DFT results

r2SCAN predicts that Ti2ZrGe (Cmcm) has a formation energy of -0.53 eV/atom.
r2SCAN gives PtCo2Zr2 (P4/mbm) a formation energy of -0.53 eV/atom.